DD-PBE0 on HSE06 geometries run on 4H-SiC (P63mc), interstitial Co, 4H polytype, charge 0, spin 1/2, about Cs symmetry, nucleus: C with 4 Si at 1.84 to 1.97 Å and 1 Co at 2.03 Å, 2.03 Å from the atom with the most spin (remark: this charge is never the stable one) finished: isotropic ¹³C hyperfine coupling constant = 3.56 MHz, dipolar part of the ¹³C hyperfine interaction, (A∥ − A_iso)/2 = -2.16 MHz, net spin within the atom's Voronoi cell = 0.018 electrons